DFT-PBEsol predicts that orthorhombic titanium molybdenum silicide TiMoSi4 (#38) (under uniaxial strain of -1.6% in the [100] direction) has a theoretical band gap of 0.00 eV.

DFT-PBE gives orthorhombic tungsten molybdenum oxide W2MoO9 (#65) (under uniaxial strain of +3% in the [001] direction) (remark: doubtful: the gap is so narrow that the bands may be inverted) a hole mass (harmonic mean over directions) of 1.835 m_e.

DFT-PBEsol predicts that ScGaO3 (R32) (remark: doubtful) has a hole mass (harmonic mean over directions) of 1.401 m_e.

rev-vdW-DF2 gives trigonal gold bismuth telluride AuBiTe2 (#156) a theoretical band gap of 0.00 eV.